Calculations on rhombohedral In2Al2PAs3 (R3m) ((11-20)-plane biaxial strain: -2.4%, cell clamped out of plane) with PBEsol yield a theoretical E_gap of 0.00 eV.
Calculations on monoclinic ZrTaNb4N6 (C2/m) (pressure: 7.5 GPa) with r²SCAN+rVV10 yield a theoretical E_gap of 0.00 eV.
Calculations on cubic LiCo3C (Pm-3m) (fixed ScCo3C cell) with PBE yield a theoretical E_gap of 0.00 eV.
With PBE0, we obtain for tetragonal RbCdSb (P4/nmm) (biaxial ε∥ = +2.4%, (001) plane) a theoretical E_gap of 0.00 eV.
Calculations on trigonal YTiZr2 (P3m1) (biaxial ε∥ = -0.5%, (0001) plane) with r²SCAN yield a theoretical E_gap of 0.00 eV.
With HSEsol, we obtain for Ga4Se3S (P3m1) (+2% biaxial strain in the (0001) plane) a theoretical E_gap of 1.20 eV.
Calculations on orthorhombic Co2TaO4 (Imma) with PBE yield a theoretical E_gap of 0.00 eV.
Calculations on monoclinic BiSbTe3 (Cm) with HSEsol yield a theoretical E_gap of 0.36 eV.
Calculations on ScNaSn (F-43m) with PBEsol yield a theoretical E_gap of 0.00 eV.
With rSCAN, we obtain for a two-dimensional structure of GaSbSeTe2 a theoretical E_gap of 0.87 eV.
With LDA, we obtain for rock-salt NaF a theoretical E_gap of 5.98 eV. When it is measured, the band gap is 11.5 eV (approximate).
Calculations on monoclinic LaSc4InN6 (C2/m) with HSE06 yield a theoretical E_gap of 1.93 eV.
Calculations on Pb3Sn2Se2Te3 (I4mm) (+3% uniaxial strain along [110]) with PBE (remark: doubtful: the k-points may have missed a band edge, or a crossing of bands) yield a theoretical E_gap of 0.29 eV.
With WC, we obtain for tetragonal CrHfCN (P4/mmm) a theoretical E_gap of 0.00 eV.
With GW (G0W0 from PBE), we obtain for tetragonal Mg2GeSiN4 (I-4) (pressure: 2.5 GPa) a theoretical E_gap of 4.85 eV.
Calculations on Ga3AlP3As (Cm) (+1.5% uniaxial strain along [010]) with GW (G0W0 from PBE) yield a theoretical E_gap of 1.96 eV.